Computed values

- reaction CHFBr(g) + e⁻ → CFBr⁻(g) + H(g): CCSD(T)//ωB97X-D3(BJ) (remark: not checked against measurements) thermochemical threshold energy at 0 K 1.93 eV
- gas-phase electron-impact dissociative ionization e + B(SH)₃ → B(SH)₂⁺ + SH + 2e: r²SCAN-D4//ωB97X-D3(BJ) (remark: not checked against measurements) thermochemical threshold energy at 0 K 11.19 eV
- gas-phase dissociative ionization e⁻ + AlMe2(NMe2) → AlMe(NMe2)⁺ + CH3 + 2 e⁻: PBE0-D3(BJ)//ωB97X-D3(BJ) (remark: not checked against measurements) thermochemical threshold energy at 0 K 9.74 eV
- electron-impact cracking of Si₂H₅Cl gas to SiH₃SiHCl⁺ + H + 2e⁻, parent molecule: chlorodisilane: ωB97M-V//ωB97X-D3(BJ) (remark: not checked against measurements) thermochemical threshold energy at 0 K 11.03 eV
- gas-phase dissociative electron attachment e⁻ + SiMe2(OSiH3) → SiMe2⁻ + SiH3O: r²SCAN-D4//ωB97X-D3(BJ) (remark: not checked against measurements) thermochemical threshold energy at 0 K 4.01 eV
- gas-phase dissociative electron attachment e⁻ + Ru(Me-amd)2 → Ru(Me-amd)⁻ + Me-amd, Me-amd: N,N'-dimethylacetamidinato: r²SCAN-D4//ωB97X-D3(BJ) (remark: not checked against measurements) thermochemical threshold energy at 0 K 3.78 eV
- reaction MoBr(CO)(g) + e⁻ → Mo(CO)⁻(g) + Br(g): PBE0-D3(BJ)//ωB97X-D3(BJ) (remark: not checked against measurements; a ground state's spin is unsure) thermochemical threshold energy at 0 K 3.43 eV
- the gas-phase ion-pair formation e⁻ + GeCl2(NEtMe) → GeCl(NEtMe)⁺ + Cl⁻ + e⁻: B2GP-PLYP-D3(BJ)//ωB97X-D3(BJ) (remark: not checked against measurements) thermochemical threshold energy at 0 K 6.76 eV
- electron-impact cracking of CH₂Br gas to CH₂⁺ + Br + 2e⁻: PBE0-D3(BJ)//ωB97X-D3(BJ) (remark: not checked against measurements) thermochemical threshold energy at 0 K 13.94 eV
- gas-phase ion-pair formation e⁻ + InMe(SH) → In(SH)⁺ + CH3⁻ + e⁻: B2GP-PLYP-D3(BJ)//ωB97X-D3(BJ) (remark: not checked against measurements) thermochemical threshold energy at 0 K 9.28 eV
- gas-phase dissociative ionization e⁻ + SbMe2(SMe) → SbMe(SMe)⁺ + CH3 + 2 e⁻: PBE0-D3(BJ)//ωB97X-D3(BJ) (remark: not checked against measurements) thermochemical threshold energy at 0 K 9.35 eV
- the gas-phase ion-pair formation e⁻ + GeF2 → GeF⁺ + F⁻ + e⁻: ωB97M-V//ωB97X-D3(BJ) (remark: not checked against measurements) thermochemical threshold energy at 0 K 9.73 eV